Simulation summary

Crystal	Space group	Case	Method	Remark	Initial-state Ge 2p BE shift vs. the perfect crystal (avg. of 3 atoms, 2.6 Å from defect center) [eV]	Initial-state Ge 2p BE shift vs. the perfect crystal (avg. of 3 atoms, 3.1 Å from defect center) [eV]	Initial-state Ge 2p BE shift vs. the perfect crystal (avg. of 5 atoms, 4.0 Å from defect center) [eV]	Initial-state Ge 2p BE shift vs. the perfect crystal (avg. of 5 atoms, 4.3 Å from defect center) [eV]	Initial-state Ge 2p BE shift vs. the perfect crystal (avg. of 3 atoms, 4.7 Å from defect center) [eV]
diamond-cubic Ge	Fd-3m	Al on Ge's site next to C on Ge's site, at the measured lattice, charge -1	r2SCAN	such values missed their lab check; one k-point can split like atoms by about 0.3 eV	0.21	-0.63	-0.14	-0.31	-0.13